Computed values

Calculations on SnPb3Se4 [Pm-3m] with WC (remark: doubtful: it includes the strain energy of another functional's geometry) yield an energy of mixing from SnSe and PbSe in the Fm-3m structure of 3.916 meV/atom.